Relaxed structures from a DFT study of these cases:
- an O vacancy with added 2 H near the interface of HfO2/SiO2 on Si0.75Ge0.25(001) strained to Si
- an O vacancy near the interface of HfO2/SiO2 on Si0.75Ge0.25(001) strained to Si

They can include metastable forms and reference structures, such as a clean host or a free molecule. Learned potentials proposed many of the starting structures, and made any amorphous part.

A periodic cell (Ge22H6Hf33O129Si100, charge +2), relaxed in r2SCAN:
290
Lattice="10.8885 0 0 0 10.8885 0 1.0626 -0.3853 38.1647" pbc="T T T"
O 2.821 2.821 0.12
Si 4.034 3.911 0.186
O 8.293 8.186 0.158
Si 9.463 9.315 0.158
Si 4.052 9.439 0.219
Si 1.576 1.796 0.305
Si 1.985 7.093 0.258
Si 7.493 1.846 0.445
Si 9.136 3.622 0.434
Si 7.195 7.016 0.364
Ge 2.819 0.1 1.52
Si 0.234 8.188 1.473
Si 8.507 0.106 1.613
Si 5.671 2.828 1.581
Si 3.06 5.557 1.625
Ge 5.569 8.234 1.594
Ge 8.299 5.426 1.715
Ge 10.93 2.812 1.752
Si 4.28 1.431 2.887
Si 9.794 6.844 2.91
Si 1.499 9.576 2.934
Ge 6.996 9.672 2.913
Ge 1.537 4.27 2.952
Si 6.897 4.145 3.104
Si 4.317 6.87 3.075
Si 9.742 1.352 3.15
Si 5.592 0.098 4.345
Ge 2.913 2.79 4.328
Ge 8.379 8.216 4.311
Si 2.888 8.26 4.342
Si 0.241 0.013 4.44
Si 8.321 2.772 4.407
Si 0.172 5.56 4.411
Si 5.632 5.534 4.482
Si 6.948 1.425 5.713
Si 4.235 4.167 5.736
Si 9.705 4.157 5.745
Si 1.539 6.912 5.71
Si 4.258 9.613 5.726
Si 9.711 9.58 5.721
Si 1.563 1.432 5.762
Si 7.017 6.897 5.779
Si 2.939 0.108 7.131
Ge 8.327 0.058 7.107
Ge 5.583 2.778 7.116
Si 11.075 2.799 7.127
Ge 2.875 5.536 7.129
Si 8.381 5.541 7.138
Ge 11.031 8.21 7.135
Si 5.63 8.261 7.128
Si 4.256 1.44 8.547
Si 9.703 1.439 8.47
Si 1.512 4.17 8.513
Ge 6.964 4.194 8.487
Si 4.285 6.884 8.487
Ge 1.524 9.641 8.48
Si 6.973 9.599 8.522
Si 9.692 6.865 8.56
Si 5.654 0.099 9.897
Si 11 0.077 9.875
Ge 8.33 2.778 9.906
Si 2.916 2.864 9.877
Si 5.589 5.53 9.911
Si 11.068 5.518 9.921
Ge 2.906 8.236 9.893
Si 8.322 8.246 9.908
Si 1.509 1.474 11.091
Si 9.671 4.185 11.24
Si 6.945 6.883 11.235
Si 4.304 9.618 11.2
Si 6.959 1.442 11.333
Si 4.265 4.19 11.332
Si 1.533 6.878 11.289
Si 9.658 9.613 11.294
Ge 2.909 0.167 12.467
Ge 11.031 2.743 12.543
Si 11.052 8.247 12.636
Si 8.297 0.074 12.707
Si 5.632 2.821 12.735
Ge 8.294 5.53 12.672
Si 2.935 5.61 12.697
Ge 5.582 8.228 12.662
Si 1.599 9.658 13.823
Ge 1.5 4.187 13.893
Si 4.24 1.41 14.004
Si 9.719 1.387 14.01
Si 9.687 6.931 14.024
Ge 6.911 9.628 14.134
Si 6.954 4.176 14.154
Si 4.206 6.968 14.186
Si 2.613 2.587 15.196
Si 0.503 0.256 15.254
Si 8.667 3.005 15.325
Si 10.835 5.307 15.264
Si 3.215 8.853 15.314
Si 5.016 10.51 15.329
Si 8.136 8.037 15.413
Si 5.849 5.843 15.49
O 1.518 1.468 15.645
O 9.751 4.163 15.774
O 7.035 6.903 15.861
H 0.703 5.908 16.374
O 8.166 2.164 16.622
O 3.121 3.286 16.555
H 8.732 8.626 16.631
H 5.343 0.03 16.724
O 11.157 10.356 16.657
O 2.43 8.744 16.764
O 5.195 5.411 16.906
Si 1.196 9.411 17.625
Si 2.676 3.275 18.122
O 6.534 3.5 18.052
O 11.062 8.273 18.105
Si 7.896 2.629 18.167
O 1.146 3.828 18.245
Si 5.383 4.606 18.304
O 10.239 5.795 18.334
O 9.292 3.346 18.604
O 2.769 1.77 18.672
O 3.899 4.127 18.782
Si 10.593 4.295 18.884
O 1.847 10.218 18.857
O 7.503 1.398 19.107
Si 10.578 7.157 19.171
O 5.995 5.522 19.48
Si 2.093 0.713 19.69
O 9.214 7.625 19.975
O 0.633 1.33 20.08
H 0.768 6.939 20.133
O 6.775 9.971 20.165
Si 7.616 0.462 20.427
O 10.78 4.449 20.465
O 9.225 0.221 20.606
O 2.984 0.498 21.007
Si 6.423 5.124 21.002
Si 10.474 1 21.253
O 7.869 4.461 21.252
Hf 6.03 8.724 21.496
O 5.299 4.101 21.605
Si 9.227 7.927 21.573
O 6.429 6.587 21.712
O 7.138 1.136 21.806
O 3.248 5.693 21.847
O 4.18 8.146 22.033
O 10.324 8.957 21.961
O 10.044 2.332 22.142
Hf 9.723 4.37 22.077
O 2.868 3.071 22.304
O 1.576 7.669 22.345
O 7.853 8.484 22.316
Si 3.896 4.298 22.358
O 9.377 6.501 22.386
O 11.203 0.258 22.498
Si 3.034 7.128 22.553
O 5.445 10.193 22.747
Hf 3.157 0.985 22.933
O 11.312 4.752 23.345
Hf 0.76 9.203 23.374
O 2.665 9.904 23.462
Hf 7.578 6.558 23.574
Hf 6.609 0.781 23.698
O 4.915 1.868 23.733
O 1.645 1.771 23.952
O 3.856 4.515 24.021
O 6.476 4.917 24.009
Hf 10.477 1.485 24.154
O 8.437 1.898 24.207
O 8.872 4.773 24.173
O 3.367 7.141 24.226
O 5.887 7.537 24.249
Hf 4.474 9.138 24.325
Hf 1.868 3.78 24.378
Hf 10.443 5.983 24.918
O 11.492 7.773 24.868
O 10.68 10.543 24.914
O 8.748 7.394 24.992
O 6.248 10.086 25.064
Hf 7.513 3.524 25.212
Hf 5.04 5.84 25.173
O 3.74 0.271 25.261
O 11.016 3.011 25.448
O 6.582 1.604 25.714
O 1.39 5.422 25.66
Hf 4.543 2.131 25.883
O 2.733 2.967 26.104
O 5.595 3.94 26.129
Hf 2.174 7.258 26.207
O 3.73 8.713 26.218
O 6.714 6.206 26.498
O 3.77 5.957 26.698
O 8.622 9.716 26.697
O 9.807 5.936 26.796
Hf 6.846 10.591 26.928
O 1.469 0.72 27.038
Hf 8.309 7.531 26.975
Hf 10.537 10.364 26.977
O 8.005 3.695 27.099
O 1.298 9.067 27.057
Hf 3.036 10.421 27.09
O 9.933 1.394 27.21
Hf 0.952 2.659 27.345
O 4.693 0.863 27.543
O 6.508 8.765 27.729
Hf 6.519 4.864 28.076
O 9.989 7.893 28.199
O 1.956 6.846 28.262
O 7.273 1.077 28.368
O 10.398 3.852 28.387
O 2.242 3.74 28.515
Hf 8.887 2.434 28.555
O 4.904 3.639 28.661
Hf 3.398 5.412 28.682
O 8.035 6.118 28.73
Hf 9.968 5.796 28.921
O 5.236 6.346 29.03
O 2.779 9.661 29.051
O 10.624 10.281 29.055
Hf 0.847 8.458 29.153
Hf 5.598 1.831 29.365
O 0.924 1.81 29.531
O 7.301 3.407 29.578
Hf 5.773 8.284 29.556
O 5.411 10.432 29.831
O 3.734 1.457 30.086
O 11.071 6.887 30.299
Hf 2.355 2.912 30.38
O 9.274 1.827 30.462
O 7.393 8.168 30.533
O 2.903 5.069 30.57
Hf 3.612 10.314 30.692
Hf 10.897 0.437 30.762
O 9.53 4.619 30.903
O 4.408 8.42 31.068
O 0.923 9.315 31.064
O 5.852 2.45 31.41
Hf 7.923 3.191 31.557
O 1.947 0.813 31.783
O 1.047 3.641 31.83
Si 10.569 4.461 32.116
Si 7.706 8.363 32.103
O 7.067 4.882 32.231
O 3.49 3.33 32.254
Hf 11.154 7.815 32.287
O 2.382 7.168 32.435
O 9.162 7.798 32.393
O 9.878 0.045 32.463
O 7.451 9.908 32.488
Hf 2.502 5.139 32.618
Si 4.828 2.554 32.672
O 7.8 1.668 32.825
O 11.222 5.765 32.8
O 6.488 7.546 32.91
O 3.219 9.796 32.882
Si 8.4 0.202 33.087
O 4.262 1.082 33.09
O 4.712 5.895 33.112
Hf 4.052 7.908 33.107
Si 2.751 0.432 33.162
O 9.738 3.548 33.218
Si 6.361 5.895 33.232
O 5.439 3.295 34
O 11.212 8.69 34.084
O 1.922 0.747 34.482
O 2.411 5.152 34.598
O 8.246 0.023 34.721
O 7.176 5.803 34.654
Si 9.959 3.407 34.863
O 3.412 7.575 34.99
O 11.485 2.863 35.219
O 8.777 2.483 35.443
O 9.628 4.885 35.427
O 9.256 7.449 35.409
O 3.473 2.529 35.508
Si 5.098 2.783 35.51
Si 10.758 8.117 35.499
Si 1.939 1.952 35.564
Si 8.483 6.037 35.584
Si 2.424 6.421 35.584
Si 7.783 1.217 35.694
O 6.172 1.554 35.693
O 11.816 6.969 35.927
O 10.794 9.221 36.742
O 5.427 3.8 36.762
O 1.831 1.283 37.051
O 2.839 5.85 37.072
O 7.866 5.983 37.102
O 8.093 0.754 37.217
H 5.757 9.627 37.176
H 10.737 3.709 37.314
O 3.997 7.95 37.958

A periodic cell (Ge22H6Hf33O129Si100), relaxed in r2SCAN:
290
Lattice="10.8885 0 0 0 10.8885 0 1.0626 -0.3853 38.1647" pbc="T T T"
O 2.82 2.81 0.076
O 8.285 8.178 0.115
Si 4.032 3.9 0.216
Si 9.458 9.305 0.189
Si 4.042 9.425 0.249
Si 1.58 1.784 0.33
Si 1.98 7.091 0.296
Si 7.188 7.015 0.391
Si 7.49 1.838 0.484
Si 9.126 3.61 0.467
Ge 2.813 0.093 1.523
Si 0.223 8.177 1.485
Si 8.504 0.091 1.624
Si 5.661 2.815 1.592
Si 3.06 5.547 1.631
Ge 5.563 8.223 1.598
Ge 10.935 2.799 1.749
Ge 8.289 5.428 1.716
Si 4.273 1.419 2.913
Si 9.785 6.835 2.941
Si 1.497 9.567 2.947
Ge 6.991 9.66 2.935
Ge 1.533 4.26 2.974
Si 6.895 4.138 3.113
Si 4.318 6.857 3.091
Si 9.747 1.341 3.158
Si 5.59 0.088 4.341
Ge 2.907 2.783 4.323
Si 2.888 8.249 4.342
Ge 8.372 8.209 4.31
Si 0.238 0.003 4.444
Si 8.322 2.761 4.402
Si 0.178 5.557 4.408
Si 5.631 5.523 4.488
Si 6.946 1.417 5.719
Si 9.707 4.15 5.747
Si 4.23 4.155 5.745
Si 1.538 6.908 5.723
Si 4.258 9.603 5.734
Si 9.706 9.57 5.731
Si 1.564 1.423 5.769
Si 7.017 6.888 5.79
Si 2.938 0.1 7.126
Ge 8.326 0.055 7.095
Ge 5.58 2.768 7.102
Si 11.072 2.789 7.12
Ge 2.876 5.532 7.117
Si 8.383 5.532 7.132
Ge 11.029 8.202 7.125
Si 5.628 8.251 7.125
Si 4.258 1.431 8.546
Si 9.702 1.431 8.474
Si 1.513 4.164 8.508
Ge 6.961 4.184 8.485
Si 4.28 6.876 8.493
Ge 1.522 9.633 8.482
Si 6.975 9.595 8.518
Si 9.694 6.856 8.561
Si 5.654 0.089 9.886
Si 11.003 0.071 9.858
Ge 8.328 2.775 9.883
Si 2.916 2.857 9.862
Si 5.589 5.522 9.89
Si 11.069 5.508 9.91
Ge 2.904 8.231 9.876
Si 8.323 8.24 9.895
Si 1.51 1.469 11.088
Si 9.671 4.172 11.234
Si 6.943 6.874 11.226
Si 4.3 9.613 11.198
Si 6.964 1.438 11.321
Si 4.267 4.184 11.321
Si 1.535 6.871 11.283
Si 9.663 9.608 11.286
Ge 2.915 0.164 12.439
Ge 11.027 2.736 12.515
Ge 8.299 5.527 12.635
Ge 5.577 8.217 12.634
Si 11.058 8.244 12.62
Si 8.302 0.071 12.69
Si 5.632 2.812 12.714
Si 2.938 5.602 12.681
Si 1.604 9.661 13.815
Ge 1.501 4.174 13.879
Si 4.239 1.407 13.992
Si 9.721 1.385 14.007
Si 9.686 6.925 14.006
Si 6.959 4.174 14.131
Ge 6.91 9.617 14.11
Si 4.212 6.956 14.179
Si 0.51 0.259 15.229
Si 2.616 2.579 15.169
Si 10.83 5.299 15.228
Si 8.667 3.013 15.293
Si 3.225 8.846 15.285
Si 5.015 10.495 15.3
Si 8.133 8.031 15.376
Si 5.862 5.836 15.455
O 1.528 1.464 15.663
O 9.751 4.162 15.785
O 7.038 6.899 15.865
H 0.692 5.899 16.349
O 3.124 3.288 16.541
O 8.157 2.188 16.615
H 8.734 8.62 16.596
H 5.332 0.009 16.701
O 11.162 10.366 16.654
O 2.444 8.745 16.758
O 5.231 5.387 16.894
Si 1.211 9.42 17.593
Si 2.683 3.285 18.095
O 6.531 3.476 18.13
O 11.08 8.288 18.117
Si 7.908 2.625 18.154
O 1.153 3.836 18.257
Si 5.388 4.604 18.292
O 10.237 5.805 18.355
O 9.296 3.347 18.621
O 2.775 1.786 18.676
O 3.899 4.138 18.776
O 1.853 10.221 18.85
Si 10.597 4.299 18.872
O 7.557 1.374 19.098
Si 10.595 7.171 19.167
O 5.985 5.529 19.484
Si 2.096 0.716 19.665
O 9.238 7.645 19.993
O 0.637 1.33 20.081
H 0.776 6.945 20.139
O 6.79 9.969 20.178
Si 7.634 0.462 20.425
O 10.78 4.445 20.466
O 9.236 0.205 20.654
O 2.983 0.507 20.996
Si 6.416 5.12 20.996
Si 10.494 0.997 21.261
O 7.865 4.468 21.274
Hf 6.037 8.713 21.487
O 5.296 4.099 21.613
Si 9.236 7.927 21.588
O 6.418 6.578 21.722
O 7.136 1.145 21.8
O 3.245 5.699 21.858
O 10.307 8.968 22.025
Hf 9.73 4.369 22.067
O 4.184 8.151 22.053
O 10.058 2.328 22.155
O 2.857 3.08 22.309
O 7.849 8.467 22.321
Si 3.892 4.301 22.36
O 9.388 6.498 22.398
O 1.578 7.678 22.361
O 11.245 0.266 22.503
Si 3.036 7.133 22.566
O 5.469 10.178 22.749
Hf 3.141 0.991 22.911
O 11.31 4.749 23.356
Hf 0.772 9.212 23.396
O 2.682 9.912 23.47
Hf 7.578 6.546 23.572
Hf 6.61 0.782 23.687
O 4.903 1.85 23.727
O 1.654 1.778 23.97
O 3.857 4.513 24.026
O 6.474 4.909 24.02
Hf 10.485 1.492 24.161
O 8.443 1.895 24.213
O 8.872 4.773 24.186
O 3.368 7.141 24.238
O 5.891 7.528 24.264
Hf 4.486 9.139 24.331
Hf 1.87 3.784 24.39
Hf 10.442 5.987 24.921
O 11.495 7.778 24.885
O 10.688 10.55 24.924
O 8.743 7.391 24.997
O 6.257 10.087 25.067
Hf 7.516 3.521 25.22
Hf 5.043 5.836 25.185
O 3.75 0.262 25.288
O 11.019 3.009 25.461
O 6.58 1.606 25.707
O 1.39 5.426 25.668
Hf 4.541 2.122 25.883
O 2.738 2.969 26.116
O 5.596 3.936 26.14
Hf 2.18 7.257 26.221
O 3.736 8.709 26.228
O 6.715 6.206 26.51
O 3.771 5.952 26.707
O 8.629 9.717 26.703
O 9.81 5.942 26.802
Hf 6.853 10.596 26.931
O 1.478 0.718 27.049
Hf 8.314 7.53 26.981
Hf 10.545 10.364 26.991
O 8.009 3.697 27.106
O 1.307 9.069 27.071
Hf 3.044 10.417 27.11
O 9.94 1.393 27.224
Hf 0.961 2.657 27.363
O 4.702 0.87 27.553
O 6.509 8.776 27.736
Hf 6.524 4.864 28.087
O 9.993 7.898 28.206
O 1.968 6.852 28.273
O 7.279 1.084 28.368
O 10.404 3.857 28.39
O 2.247 3.745 28.523
Hf 8.895 2.438 28.568
O 4.91 3.65 28.677
Hf 3.407 5.414 28.7
O 8.04 6.122 28.736
Hf 9.973 5.799 28.936
O 5.243 6.353 29.036
O 2.787 9.666 29.073
O 10.63 10.284 29.064
Hf 0.851 8.459 29.172
Hf 5.604 1.836 29.38
O 0.929 1.814 29.534
O 7.31 3.412 29.586
Hf 5.773 8.293 29.568
O 5.424 10.448 29.847
O 3.737 1.464 30.083
O 11.08 6.884 30.3
Hf 2.359 2.918 30.394
O 9.285 1.831 30.466
O 7.394 8.17 30.538
O 2.909 5.067 30.579
Hf 3.625 10.325 30.714
Hf 10.904 0.439 30.777
O 9.539 4.625 30.904
O 4.416 8.431 31.075
O 0.913 9.314 31.076
O 5.85 2.463 31.415
Hf 7.928 3.198 31.576
O 1.95 0.813 31.782
O 1.047 3.64 31.836
Si 10.57 4.462 32.126
Si 7.711 8.359 32.111
O 7.065 4.889 32.229
O 3.491 3.329 32.261
Hf 11.16 7.819 32.321
O 2.388 7.167 32.437
O 9.167 7.789 32.381
O 9.878 0.052 32.466
O 7.462 9.904 32.491
Hf 2.506 5.139 32.645
Si 4.831 2.557 32.687
O 7.795 1.659 32.806
O 11.228 5.765 32.805
O 6.49 7.546 32.915
O 3.211 9.795 32.883
Si 8.401 0.202 33.102
O 4.266 1.07 33.061
O 4.714 5.897 33.114
Hf 4.051 7.906 33.134
Si 2.749 0.433 33.172
O 9.73 3.551 33.216
Si 6.365 5.894 33.248
O 5.442 3.29 34.009
O 11.195 8.701 34.094
O 1.918 0.748 34.482
O 2.423 5.16 34.606
O 8.243 0.029 34.725
O 7.179 5.8 34.658
Si 9.957 3.407 34.879
O 3.406 7.573 34.989
O 11.487 2.86 35.201
O 8.764 2.482 35.419
O 9.626 4.891 35.415
O 9.249 7.45 35.39
O 3.472 2.527 35.477
Si 5.098 2.782 35.536
Si 10.745 8.124 35.523
Si 1.939 1.947 35.584
Si 8.48 6.04 35.61
Si 2.421 6.42 35.615
Si 7.781 1.215 35.72
O 6.169 1.544 35.682
O 11.804 6.96 35.894
O 5.43 3.797 36.77
O 10.8 9.216 36.755
O 1.837 1.273 37.052
O 2.826 5.855 37.087
O 7.861 5.981 37.109
O 8.104 0.761 37.226
H 5.747 9.61 37.2
H 10.694 3.659 37.316
O 3.983 7.944 37.95

A periodic cell (Ge22H6Hf33O129Si100), relaxed in r2SCAN:
290
Lattice="10.8885 0 0 0 10.8885 0 1.0626 -0.3853 38.1647" pbc="T T T"
O 2.804 2.807 0.078
O 8.268 8.178 0.114
Si 4.019 3.895 0.218
Si 9.444 9.302 0.189
Si 4.02 9.421 0.244
Si 1.565 1.78 0.328
Si 1.962 7.084 0.295
Si 7.173 7.012 0.387
Si 7.474 1.834 0.482
Si 9.107 3.606 0.465
Ge 2.793 0.087 1.522
Si 0.204 8.169 1.484
Si 8.486 0.086 1.622
Si 5.643 2.807 1.592
Si 3.042 5.542 1.631
Ge 5.541 8.216 1.589
Ge 10.915 2.792 1.745
Ge 8.268 5.423 1.714
Si 4.251 1.413 2.91
Si 9.762 6.829 2.937
Si 1.475 9.561 2.945
Ge 6.966 9.655 2.925
Ge 1.511 4.255 2.969
Si 6.874 4.132 3.111
Si 4.297 6.854 3.089
Si 9.725 1.336 3.157
Si 5.565 0.079 4.336
Ge 2.881 2.776 4.316
Si 2.864 8.242 4.34
Ge 8.343 8.203 4.298
Si 0.213 -0.005 4.442
Si 8.299 2.755 4.401
Si 0.153 5.549 4.403
Si 5.608 5.517 4.486
Si 6.919 1.409 5.713
Si 4.202 4.148 5.738
Si 9.683 4.145 5.744
Si 1.51 6.899 5.718
Si 4.232 9.597 5.73
Si 9.672 9.562 5.722
Si 1.538 1.417 5.765
Si 6.993 6.886 5.784
Ge 8.296 0.046 7.09
Si 2.911 0.093 7.121
Ge 5.548 2.757 7.093
Si 11.046 2.783 7.116
Ge 2.846 5.519 7.111
Si 8.356 5.528 7.125
Si 5.601 8.245 7.12
Ge 10.991 8.19 7.112
Si 4.227 1.425 8.545
Si 9.669 1.426 8.465
Si 1.487 4.154 8.511
Ge 6.928 4.179 8.466
Si 4.249 6.868 8.48
Ge 1.476 9.628 8.46
Si 6.943 9.591 8.519
Si 9.666 6.845 8.562
Si 10.972 0.069 9.847
Ge 2.853 8.219 9.843
Si 5.621 0.087 9.889
Si 2.884 2.843 9.87
Ge 8.292 2.774 9.864
Si 5.552 5.506 9.874
Si 11.042 5.494 9.915
Si 8.293 8.233 9.891
Si 1.473 1.455 11.097
Si 9.641 4.147 11.229
Si 6.906 6.856 11.204
Si 4.228 9.608 11.16
Si 6.931 1.454 11.315
Si 4.239 4.175 11.324
Si 1.515 6.861 11.279
Si 9.635 9.61 11.273
Ge 2.871 0.145 12.452
Ge 10.984 2.709 12.532
Ge 8.264 5.507 12.612
Ge 5.486 8.189 12.56
Si 11.04 8.248 12.6
Si 8.276 0.089 12.666
Si 5.599 2.814 12.735
Si 2.909 5.583 12.691
Si 1.569 9.643 13.845
Ge 1.463 4.155 13.888
Si 9.654 6.924 13.948
Si 4.188 1.401 14
Si 9.693 1.353 14.048
Ge 6.794 9.632 13.966
Si 6.945 4.179 14.148
Si 4.191 6.947 14.178
Si 2.566 2.558 15.198
Si 10.796 5.321 15.207
Si 8.08 8.121 15.19
Si 0.482 0.213 15.298
Si 8.657 3.015 15.313
Si 3.192 8.815 15.309
Si 4.975 10.478 15.284
Si 5.89 5.891 15.453
O 1.491 1.435 15.722
O 9.728 4.185 15.782
O 7.05 6.994 15.83
H 8.71 8.948 16.238
H 0.659 5.947 16.315
O 3.119 3.285 16.544
H 5.375 -0.032 16.67
O 8.196 2.209 16.662
O 11.155 10.281 16.715
O 2.425 8.679 16.789
O 5.289 5.453 16.907
H 8.817 7.683 17.657
Si 1.238 9.376 17.675
Si 2.725 3.317 18.111
O 6.607 3.555 18.146
Si 7.96 2.666 18.197
O 1.2 3.876 18.286
Si 5.441 4.661 18.301
O 10.253 5.799 18.34
O 11.193 8.259 18.385
Si 9.869 7.344 18.59
O 2.834 1.831 18.718
O 9.363 3.352 18.685
O 3.953 4.176 18.758
O 1.941 10.255 18.84
Si 10.652 4.342 18.913
O 7.555 1.423 19.132
O 6.016 5.584 19.507
Si 2.154 0.737 19.681
O 0.686 1.337 20.087
O 9.171 7.559 20.054
O 6.836 9.981 20.19
Si 7.665 0.485 20.438
O 10.851 4.538 20.495
O 9.271 0.234 20.624
O 3.028 0.516 21.018
Si 6.458 5.15 21.01
Si 10.525 1.016 21.253
O 7.912 4.504 21.27
Hf 6.092 8.73 21.51
O 5.344 4.117 21.62
Si 9.282 7.918 21.612
O 7.184 1.148 21.825
O 6.464 6.601 21.75
O 3.295 5.708 21.856
O 10.37 8.974 21.947
O 10.094 2.353 22.141
Hf 9.775 4.395 22.071
O 4.234 8.163 22.068
O 2.908 3.086 22.315
O 1.618 7.685 22.326
Si 3.937 4.312 22.367
O 7.904 8.483 22.361
O 11.244 0.273 22.507
O 9.446 6.518 22.464
Si 3.074 7.144 22.557
O 5.498 10.197 22.76
Hf 3.192 1 22.933
O 11.346 4.755 23.367
Hf 0.801 9.214 23.365
O 2.702 9.917 23.468
Hf 7.611 6.562 23.601
Hf 6.649 0.789 23.71
O 4.952 1.873 23.744
O 1.682 1.785 23.959
O 3.89 4.527 24.032
O 6.506 4.92 24.029
Hf 10.514 1.498 24.155
O 8.475 1.908 24.219
O 8.903 4.781 24.203
O 3.393 7.152 24.234
O 5.919 7.54 24.282
Hf 4.511 9.144 24.329
Hf 1.904 3.79 24.394
Hf 10.471 5.999 24.924
O 11.528 7.786 24.862
O 10.709 10.555 24.918
O 8.774 7.409 25.021
O 6.279 10.094 25.08
Hf 7.547 3.531 25.227
Hf 5.07 5.846 25.19
O 3.772 0.277 25.275
O 11.053 3.012 25.462
O 6.618 1.611 25.727
O 1.418 5.434 25.673
Hf 4.576 2.132 25.895
O 2.77 2.973 26.118
O 5.624 3.944 26.146
Hf 2.204 7.268 26.215
O 3.759 8.72 26.225
O 6.743 6.21 26.517
O 3.797 5.965 26.708
O 8.65 9.725 26.717
O 9.844 5.951 26.81
Hf 6.872 10.6 26.945
O 1.499 0.725 27.044
Hf 8.337 7.538 26.999
Hf 10.567 10.373 26.984
O 8.035 3.704 27.115
O 1.324 9.073 27.066
Hf 3.065 10.425 27.103
O 9.961 1.401 27.225
Hf 0.981 2.663 27.362
O 4.727 0.864 27.553
O 6.528 8.777 27.744
Hf 6.547 4.868 28.093
O 10.011 7.903 28.22
O 1.991 6.861 28.271
O 7.301 1.086 28.383
O 10.428 3.86 28.395
O 2.268 3.75 28.521
Hf 8.917 2.442 28.573
O 4.931 3.648 28.675
Hf 3.424 5.42 28.698
O 8.064 6.122 28.743
Hf 9.997 5.801 28.94
O 5.262 6.353 29.04
O 2.806 9.675 29.065
O 10.654 10.29 29.06
Hf 0.872 8.464 29.17
Hf 5.624 1.84 29.387
O 0.949 1.817 29.532
O 7.328 3.414 29.591
Hf 5.784 8.295 29.572
O 5.439 10.45 29.853
O 3.753 1.469 30.083
O 11.106 6.886 30.303
Hf 2.375 2.923 30.393
O 9.307 1.837 30.471
O 7.406 8.169 30.538
O 2.925 5.073 30.577
Hf 3.637 10.329 30.712
Hf 10.921 0.443 30.776
O 9.553 4.63 30.905
O 4.423 8.433 31.075
O 0.934 9.319 31.076
O 5.864 2.467 31.42
Hf 7.945 3.202 31.579
O 1.965 0.817 31.781
O 1.061 3.645 31.835
Si 10.585 4.466 32.127
Si 7.723 8.358 32.11
O 7.074 4.892 32.226
O 3.504 3.333 32.259
Hf 11.173 7.823 32.318
O 2.398 7.173 32.439
O 9.18 7.788 32.378
O 9.892 0.049 32.463
O 7.475 9.904 32.489
Hf 2.519 5.144 32.642
Si 4.842 2.562 32.689
O 7.81 1.659 32.804
O 11.24 5.77 32.807
O 6.501 7.548 32.914
O 3.225 9.799 32.885
Si 8.415 0.201 33.099
O 4.277 1.076 33.065
O 4.722 5.901 33.11
Hf 4.061 7.911 33.136
Si 2.761 0.438 33.172
O 9.74 3.554 33.215
Si 6.372 5.895 33.243
O 5.447 3.298 34.013
O 11.199 8.705 34.094
O 1.921 0.75 34.477
O 2.431 5.158 34.603
O 8.252 0.029 34.722
O 7.182 5.798 34.654
Si 9.961 3.408 34.878
O 3.414 7.57 34.991
O 11.491 2.861 35.2
O 8.767 2.484 35.416
O 9.63 4.891 35.415
O 9.251 7.448 35.388
O 3.474 2.524 35.478
Si 5.1 2.782 35.536
Si 10.747 8.124 35.52
Si 1.941 1.946 35.581
Si 8.482 6.039 35.607
Si 2.424 6.418 35.612
Si 7.784 1.215 35.714
O 6.171 1.544 35.675
O 11.808 6.961 35.889
O 5.426 3.791 36.776
O 10.794 9.212 36.756
O 1.83 1.269 37.046
O 2.819 5.847 37.085
O 7.856 5.978 37.103
O 8.099 0.759 37.221
H 5.723 9.608 37.196
H 10.675 3.654 37.315
O 3.958 7.942 37.949
